Computed values

formula & case & theory & shortest bond from adsorbate C to surface Zr [Å] & shortest bond from adsorbate Al to surface O [Å] & largest change in Al-C bond length on adsorption [Å] & largest change in C-H bond length on adsorption [Å] \\
\hline
AlEt3 adsorbed on bare monoclinic ZrO2(-111) & coverage 0.75 per nm², intact & r2SCAN+rVV10 & 2.68 & 1.79 & 0.135 & 0.010 \\